Simulation summary

[r2SCAN+rVV10] α-cristobalite SiO2(101) with 4.9 single silanols per nm², reaction O-AlEt2* → O-AlHEt* + CH2=CH2 (β-hydride elimination; following O-H* + AlEt3 → O-AlEt2* + C2H6; the grafted Al is bonded to one O and one OH of the surface), 1.63 nm² cell (remark: not checked against measurements): reaction energy (to the separated products) = 1.70 eV, reaction energy (to the separated products, at the best site found) = 1.42 eV, reaction energy (to the adsorbed products, before desorption) = 1.48 eV, desorption energy of the gaseous product = 0.22 eV